tetragonal MgSc₄Zr (space group P4/mmm) / r2SCAN / near-Fermi-level density of states (DOS, window half-width ≈ 0.4 eV) 1.364 states/eV per atom
rhombohedral Ca₂PtAl₃ (space group R-3m) / LAK / near-Fermi-level density of states (DOS, window half-width ≈ 0.4 eV) 0.420 states/eV per atom
tetragonal TaMo₄ (space group I4/mmm) / r2SCAN+rVV10 / near-Fermi-level density of states (DOS, window half-width ≈ 0.4 eV) 0.443 states/eV per atom
Ca7Sn2GeN2 (space group Cmmm), neutral Ca vacancy (site 2 of 4), 24-atom cell / HSE03 / near-Fermi-level density of states (DOS, window half-width ≈ 0.4 eV) 0.280 states/eV per atom
cubic Mg₂Th (space group Fd-3m), K atom occupying a Th lattice site (K_Th), 1 in 8 / HSE06 / near-Fermi-level density of states (DOS, window half-width ≈ 0.4 eV) 0.822 states/eV per atom
ZrV3Mo2N6 (space group P3m1), neutral C interstitial, 48-atom cell / TM / near-Fermi-level density of states (DOS, window half-width ≈ 0.4 eV) 0.485 states/eV per atom
rhombohedral Mn₃Ga₄ (space group R-3m), neutral Ga vacancy (V_Ga) (11-fold site), 28-atom cell / HSE06 / near-Fermi-level density of states (DOS, window half-width ≈ 0.4 eV) 0.352 states/eV per atom / DOS spin polarization near EF -23.05 % / M_tot per cell 42.82 μB / maximum spin magnetic moment on a single atom 3.872 μB
α-Sr2VO4 (space group I4/mmm), Sc substituting for V, 1 in 5 / r2SCAN / near-Fermi-level density of states (DOS, window half-width ≈ 0.4 eV) 0.188 states/eV per atom / DOS spin polarization near EF 92.47 % / M_tot per cell 3 μB / maximum spin magnetic moment on a single atom 0.637 μB
Ni5Cu3In4 (space group P2/m), neutral Cu vacancy (next to 4 In and 8 Ni), 24-atom cell / HSE06 / near-Fermi-level density of states (DOS, window half-width ≈ 0.4 eV) 0.379 states/eV per atom
cubic V₇Ge (space group Pm-3), As atom occupying a Ge lattice site (As_Ge), 1 in 4 / MS-PBEl / near-Fermi-level density of states (DOS, window half-width ≈ 0.4 eV) 0.988 states/eV per atom
trigonal Cu₂Al₃ (space group P-3m1), Ta atom occupying a Cu lattice site (Ta_Cu), 1 in 18 / LDA (VWN) / near-Fermi-level density of states (DOS, window half-width ≈ 0.4 eV) 0.286 states/eV per atom
hexagonal LaYPd₄Al₂ (space group P-6m2), Zn atom occupying an Al lattice site (Zn_Al), 1 in 8 / r2SCAN / near-Fermi-level density of states (DOS, window half-width ≈ 0.4 eV) 0.518 states/eV per atom
tetragonal LaRuIn₅ (space group P4/mmm), neutral In vacancy (V_In) (12-fold site), 28-atom cell / HSE06 / near-Fermi-level density of states (DOS, window half-width ≈ 0.4 eV) 0.451 states/eV per atom
MgNi4Zn (space group F-43m), neutral B interstitial, 24-atom cell / LDA / near-Fermi-level density of states (DOS, window half-width ≈ 0.4 eV) 0.902 states/eV per atom
HfNiGe (space group Pnma) / r2SCAN / near-Fermi-level density of states (DOS, window half-width ≈ 0.4 eV) 0.351 states/eV per atom
orthorhombic TiMo₅PtAl (space group Pmm2), neutral Ti vacancy (V_Ti), 32-atom cell / r2SCAN+D3(BJ)-ATM / near-Fermi-level density of states (DOS, window half-width ≈ 0.4 eV) 0.856 states/eV per atom
cubic Ti₃Sn (space group Pm-3m), Zn atom occupying a Sn lattice site (Zn_Sn), 1 in 8 / WC / near-Fermi-level density of states (DOS, window half-width ≈ 0.4 eV) 1.470 states/eV per atom
monoclinic HfTi₃C₂Si₂ (space group Pm), neutral Si vacancy (V_Si) (10-fold site), 32-atom cell / rev-vdW-DF2 / near-Fermi-level density of states (DOS, window half-width ≈ 0.4 eV) 0.462 states/eV per atom
SrPt5Sb (space group P-1), neutral Pt-on-Sb antisite, 42-atom cell / WC / near-Fermi-level density of states (DOS, window half-width ≈ 0.4 eV) 0.753 states/eV per atom
Ti4SiGeW2C8 (space group Cm) / r2SCAN+rVV10 / near-Fermi-level density of states (DOS, window half-width ≈ 0.4 eV) 0.292 states/eV per atom
tetragonal Zr₅TiPd₁₀ (space group I4mm) / r2SCAN / near-Fermi-level density of states (DOS, window half-width ≈ 0.4 eV) 0.579 states/eV per atom
NiAs-type niobium monosulfide / r2SCAN+SOC / near-Fermi-level density of states (DOS, window half-width ≈ 0.4 eV) 0.607 states/eV per atom
tetragonal Hf₅Fe₂Au (space group I4/mcm) / r2SCAN+rVV10 / near-Fermi-level density of states (DOS, window half-width ≈ 0.4 eV) 0.796 states/eV per atom
delafossite PtCoO₂, Ga atom occupying a Pt lattice site (Ga_Pt), 1 in 7 / PBEsol (remark: doubtful) / near-Fermi-level density of states (DOS, window half-width ≈ 0.4 eV) 0.266 states/eV per atom
trigonal BaYCu₂Ge₂ (space group P-3m1), neutral Ba vacancy (V_Ba), 24-atom cell / PBEsol / near-Fermi-level density of states (DOS, window half-width ≈ 0.4 eV) 0.440 states/eV per atom
tetragonal bismuth oxytelluride (Bi₂O₂Te) (space group I4/mmm), Li atom occupying a Bi lattice site (Li_Bi), 1 in 10 / HSE06 / near-Fermi-level density of states (DOS, window half-width ≈ 0.4 eV) 0.190 states/eV per atom
orthorhombic CaLaNi₄In₂ (space group Pmm2), neutral La vacancy (V_La), 32-atom cell / BEEF-vdW / near-Fermi-level density of states (DOS, window half-width ≈ 0.4 eV) 0.806 states/eV per atom
monoclinic W₂As₃ (space group C2/m), Zn atom occupying a W lattice site (Zn_W) (8-fold site), 1 in 12 / PBEsol / near-Fermi-level density of states (DOS, window half-width ≈ 0.4 eV) 0.421 states/eV per atom
orthorhombic CuCoTiSe₄ (space group Imma) / PBEsol / near-Fermi-level density of states (DOS, window half-width ≈ 0.4 eV) 0.550 states/eV per atom
cubic Sr₂MgAg (space group Fm-3m), Cd atom occupying a Mg lattice site (Cd_Mg), 1 in 8 / PBEsol / near-Fermi-level density of states (DOS, window half-width ≈ 0.4 eV) 0.783 states/eV per atom
rhombohedral FeCo₄Ga₃ (space group R-3m) / optPBE-vdW / near-Fermi-level density of states (DOS, window half-width ≈ 0.4 eV) 0.587 states/eV per atom / DOS spin polarization near EF 2.52 % / maximum spin magnetic moment on a single atom 2.725 μB
rhombohedral BaPtZnIn (space group R3m), Al atom occupying a Pt lattice site (Al_Pt), 1 in 8 / r2SCAN / near-Fermi-level density of states (DOS, window half-width ≈ 0.4 eV) 0.517 states/eV per atom